Simulation summary

formula	system	method	remark	result
α-aluminum oxide	(La_Al + H_i) complex, C1-symmetric defect with net charge -1	PBEsol at r²SCAN's lattice	-	average H–Al bond length (2 bonds of the defect H, 80-site supercell, single k-point) 1.728 Å
B3 aluminum arsenide	point defect H_i, -1 charge state, C_2v configuration	r2SCAN	the cell may be too small	average H–Al bond length (2 bonds of the defect H, 64-site supercell, single k-point) 1.852 Å; net μ_spin 0 Bohr magnetons